Within DD-PBE0 on HSE06 geometries, the complex formed by barium on the hafnium site and sulfur on the oxygen site (Ba_Hf–S_O) in monoclinic HfO₂ (space group P2₁/c) (charge +1, spin 1/2, on the O site with 3 Hf at a mean 2.08 Å, about C1 symmetry, nucleus: S with 2 O at 1.66 to 2.02 Å, 3 Hf at 2.48 to 3.21 Å and 1 Ba at 2.84 Å, part of the defect and with the most spin) (remark: this charge is never the stable one; the isotropic part lacks core polarization) is found to have an A_iso(³³S) of 202 MHz and a dipolar part T of the ³³S hyperfine tensor (A∥ = A_iso + 2T) of 52.9 MHz.